Computed values

HSE06 gives Sc on Al's site next to a vacancy of Al in wurtzite AlN (P63mc) (charge -1, spin 1, about Cs symmetry, nucleus: Al with 4 N at 1.87 to 1.89 Å, 1.87 Å from the atom with the most spin, mean of 2 alike) (remark: the isotropic part lacks core polarization) an a_iso(²⁷Al) of -14.6 MHz and a ²⁷Al dipolar hyperfine coupling b (A∥ = a_iso + 2b) of 0.52 MHz.